First-principles data

Task: estimate the LAK on r2SCAN geometries result for a Ga atom (bonded to 4 O; 2.96 Å from the defect) at an O vacancy holding one H (charge -1; as H on metal; the missing O was bonded to 2 Ga and 1 Zn; nearest metals Ga at 1.4 Å, Zn at 1.8 Å, Ga at 2.2 Å, Ga at 3.1 Å and Ga at 3.2 Å) in gallium zinc oxide (amorphous, 2 Ga per 1 Zn) (remark: such values missed their lab check; a learned potential made the glass; metals trap two of the electrons).
Answer: ⁷¹Ga quadrupole coupling constant (C_Q) 23.5 MHz